DFT results

When gaseous Sn(NMe2)2 (name: bis(dimethylamido)tin) is calculated with B2GP-PLYP-D3(BJ)//ωB97X-D3(BJ) (remark: not checked against measurements; spin-contaminated), the VIE is 7.45 eV.

When gaseous GaMe(hfac) (name: (hexafluoroacetylacetonato)(methyl)gallium) is calculated with r2SCAN-D4//ωB97X-D3(BJ) (remark: not checked against measurements), the VIE is 7.12 eV, the adiabatic ionization energy is 6.78 eV and the EA_vert is 0.59 eV.

We ran r2SCAN-D4//ωB97X-D3(BJ) on gaseous Hf(MeCp)(NMe2)3 (name: tris(dimethylamido)(methylcyclopentadienyl)hafnium) (remark: not checked against measurements) and found that its VIE is 6.52 eV and its adiabatic ionization energy is 6.37 eV.

When gaseous InMe2(NHtBu) (name: (tert-butylamido)dimethylindium) is calculated with PBE0-D3(BJ)//ωB97X-D3(BJ) (remark: not checked against measurements), the VIE is 7.68 eV, the adiabatic ionization energy is 7.05 eV, the adiabatic electron affinity is 0.31 eV and the vertical detachment energy (VDE) of the anion is 1.03 eV.

We ran r2SCAN-D4//ωB97X-D3(BJ) on gaseous C2F3 (name: trifluorovinyl radical) (remark: not checked against measurements) and found that its VIE is 10.20 eV, its EA_vert is 1.29 eV and its vertical detachment energy (VDE) of the anion is 2.74 eV.

When gaseous YH2 (name: yttrium dihydride) is calculated with CCSD(T)//ωB97X-D3(BJ) (remark: not checked against measurements), the VIE is 6.24 eV and the adiabatic ionization energy is 6.20 eV.

When gaseous AlMeBr2 (name: dibromo(methyl)aluminium) is calculated with B2GP-PLYP-D3(BJ)//ωB97X-D3(BJ), the VIE is 10.52 eV and the adiabatic ionization energy is 9.99 eV.

When gaseous Ga(C5Me5)Me2 (name: dimethyl(pentamethylcyclopentadienyl)gallium) is calculated with ωB97M-V//ωB97X-D3(BJ) (remark: not checked against measurements), the VIE is 7.29 eV, the IE_ad (rearranged cation structure) is 6.76 eV, the adiabatic EA with rearrangement of the anion is 0.06 eV and the VDE of the rearranged anion is 1.06 eV.

When gaseous TeI (name: tellurium monoiodide) is calculated with B2GP-PLYP-D3(BJ)//ωB97X-D3(BJ) (remark: not checked against measurements), the VIE is 8.32 eV, the adiabatic ionization energy is 8.35 eV and the adiabatic electron affinity is 2.30 eV.

We ran PBE0-D3(BJ)//ωB97X-D3(BJ) on gaseous GaMe2(NCO) (name: (isocyanato)dimethylgallium) (remark: not checked against measurements) and found that its VIE is 9.63 eV, its adiabatic ionization energy is 9.23 eV, its adiabatic electron affinity is 0.54 eV and its vertical detachment energy (VDE) of the anion is 1.56 eV.

We ran r2SCAN-D4//ωB97X-D3(BJ) on gaseous TaF4(NH2) (name: amidotetrafluorotantalum) (remark: not checked against measurements) and found that its VIE is 11.05 eV, its adiabatic ionization energy is 9.82 eV, its EA_vert is 0.30 eV, its adiabatic electron affinity is 0.50 eV and its vertical detachment energy (VDE) of the anion is 1.15 eV.

When gaseous Mg(OH)(OMe) (name: hydroxo(methoxo)magnesium) is calculated with PBE0-D3(BJ)//ωB97X-D3(BJ) (remark: not checked against measurements), the VIE is 9.37 eV, the adiabatic ionization energy is 9.08 eV, the adiabatic electron affinity is 0.48 eV and the vertical detachment energy (VDE) of the anion is 1.05 eV.

We ran r2SCAN-D4//ωB97X-D3(BJ) on gaseous BH(NH3) (name: amminehydridoboron) (remark: not checked against measurements; a ground state's spin is unsure) and found that its VIE is 6.52 eV and its adiabatic ionization energy is 6.16 eV.

We ran r2SCAN-D4//ωB97X-D3(BJ) on gaseous AlH2(NHMe) (name: dihydrido(methylamido)aluminium) (remark: this method's mean absolute error is over its lab check's limit) and found that its VIE is 8.99 eV.

We ran ωB97M-V//ωB97X-D3(BJ) on gaseous InH3(py) (name: trihydrido(pyridine)indium) (remark: not checked against measurements) and found that its VIE is 9.30 eV, its adiabatic ionization energy (cation is a weakly bound complex of fragments) is 7.43 eV, its EA_vert is 0.13 eV, its adiabatic electron affinity is 0.58 eV and its vertical detachment energy (VDE) of the anion is 0.85 eV.

We ran CCSD(T)//ωB97X-D3(BJ) on gaseous HfCpH2 (name: (cyclopentadienyl)dihydridohafnium) (remark: not checked against measurements) and found that its VIE is 6.64 eV, its adiabatic ionization energy is 6.37 eV and its EA_vert is 0.40 eV.